Calculated properties

Q: What does HISS give for interstitial Mo in monoclinic HfO2 (space group P21/c) (net spin 1 μB at charge +3 and 2 μB at charge +2, in a metastable form at charge +2) (remark: a lower electronic state was found; such values missed their lab check)?
A: The Franck–Condon relaxation energy in charge state +3 after a vertical transition from charge state +2 is 1.51 eV, the HR factor, q = +3, starting at the q = +2 geometry is 45, the effective vibrational energy ħΩ of the charge +3 state along the +3/+2 configuration coordinate is 29 meV, the Franck–Condon relaxation energy in charge state +2 after a vertical transition from charge state +3 is 1.51 eV, the HR factor, q = +2, starting at the q = +3 geometry is 63 and the effective vibrational energy ħΩ of the charge +2 state along the +3/+2 configuration coordinate is 21 meV.